Simulation summary

wurtzite gallium nitride, Ga monovacancy (VGa), spin-polarized, total moment 3 μB at charge state 0 and 2 μB at charge state -1 by HSE06 (remark: the spin is unsure; the carrier changes its orbital on the way; such barriers missed their lab check, and real ones can be far lower) -> E$_{b}$ (Marcus), electron capture, q = 0 0.79 eV, ΔE$_{b}$ for h⁺ capture (Marcus), initial charge state -1 0.40 eV
monoclinic HfO2 in P21/c, Co on Hf's site, net spin 4 μB at charge -1 and 3 μB at charge -2 by HSE06 (remark: such barriers missed their lab check, and real ones can be far lower) -> E$_{b}$ (Marcus), electron capture, q = -1 1.71 eV
β-silicon nitride, substitutional Y on the Si site (YSi), spin-polarized, total moment 2 μB at charge state +1 and 1 μB at charge state 0 by DD-r²SCAN (remark: it has rearranged away from the named sites; such barriers missed their lab check, and real ones can be far lower) -> ΔE$_{b}$ for h⁺ capture (Marcus), initial charge state 0 0.00 eV
4H-SiC in P63mc, F on C's site, on the quasi-cubic site of C, net spin 1 μB at charge +2 and 0 μB at charge +1 by HISS (remark: one charge is never the lowest (negative U); such barriers missed their lab check, and real ones can be far lower) -> ΔE$_{b}$ for h⁺ capture (Marcus), initial charge state +1 0.03 eV
alpha-germanium, substitutional Rh (RhGe), spin-polarized, total moment 1 μB at charge state 0 and 0 μB at charge state -1 by HSE06 (remark: such barriers missed their lab check, and real ones can be far lower) -> E$_{b}$ (Marcus), electron capture, q = 0 0.04 eV, ΔE$_{b}$ for h⁺ capture (Marcus), initial charge state -1 0.08 eV
wurtzite AlN in P63mc, Zr on Al's site, net spin 0 μB at charge +1 and 1 μB at charge 0 by r2SCAN (remark: such barriers missed their lab check, and real ones can be far lower) -> E$_{b}$ (Marcus), electron capture, q = +1 0.00 eV
alpha-aluminum oxide in R$\bar{3}$c, substitutional Rh on the Al site (RhAl), spin-polarized, total moment 0 μB at charge state 0 and 1 μB at charge state -1 by r2SCAN (remark: such barriers missed their lab check, and real ones can be far lower) -> E$_{b}$ (Marcus), electron capture, q = 0 0.17 eV, ΔE$_{b}$ for hole capture, q = -1 (classical, from potential energy curves along the configuration coordinate) 2.21 eV, ΔE$_{b}$ for h⁺ capture (Marcus), initial charge state -1 1.69 eV
zinc-blende gallium arsenide in F$\bar{4}$3m, As-on-Ga antisite defect (AsGa), spin-polarized, total moment 0 μB at charge state +2 and 1 μB at charge state +1 by HSE06 (remark: such barriers missed their lab check, and real ones can be far lower) -> E$_{b}$ (Marcus), electron capture, q = +2 0.76 eV, ΔE$_{b}$ for hole capture, q = +1 (classical, from potential energy curves along the configuration coordinate) 0.21 eV, ΔE$_{b}$ for h⁺ capture (Marcus), initial charge state +1 0.17 eV
diamond cubic silicon in Fd$\bar{3}$m, substitutional N (NSi), spin-polarized, total moment 0 μB at charge state +1 and 1 μB at charge state 0 by HISS (remark: other motions may carry the capture; the carrier changes its orbital on the way; one vibration describes it poorly; such barriers missed their lab check, and real ones can be far lower) -> E$_{b}$ (Marcus), electron capture, q = +1 0.08 eV
zinc-blende InP in F-43m, vacancy of P, net spin 0 μB at charge +3 and 1 μB at charge +2 by r2SCAN (remark: one charge is never the lowest (negative U); such barriers missed their lab check, and real ones can be far lower) -> E$_{b}$ (Marcus), electron capture, q = +3 0.10 eV, ΔE$_{b}$ for hole capture, q = +2 (classical, from potential energy curves along the configuration coordinate) 0.07 eV, ΔE$_{b}$ for h⁺ capture (Marcus), initial charge state +2 0.07 eV
disilicon dinitride oxide in Cmc2$_{1}$, Si monovacancy (VSi), spin magnetic moments of 0 and 1 μB in charge states -2 and -3, respectively, metastable in charge state -3 by HISS (remark: a lower electronic state was found; the carrier changes its orbital on the way; one vibration describes it poorly; such barriers missed their lab check, and real ones can be far lower) -> E$_{b}$ (Marcus), electron capture, q = -2 0.02 eV
β-gallium(III) oxide, interstitial N ($\mathrm{N_{i}}$), spin magnetic moments of 1 and 0 μB in charge states 0 and -1, respectively, metastable in charge state 0 by r2SCAN (remark: the carrier changes its orbital on the way; the host also self-traps holes; such barriers missed their lab check, and real ones can be far lower) -> ΔE$_{b}$ for h⁺ capture (Marcus), initial charge state -1 0.03 eV